- Cd3Mn2O5 (No. 12), transition: Néel: r²SCAN+U fit to orders Curie–Weiss temperature ΘCW from exchange parameters fitted to magnetic orderings -79 K